Compound	Symmetry	Case	Method	Energy relative to the unstrained cell [meV/atom]	Uniaxial stress, positive in tension [GPa]
cubic perovskite ZrBaO3	-	uniaxial [001] strain of +2%	PBEsol	4.725	5.279
cristobalite-type AlPO4	No. 82	uniaxial [100] strain of +0.75%	PET-MAD-S 1.6 (machine-learned potential)	0.174	0.490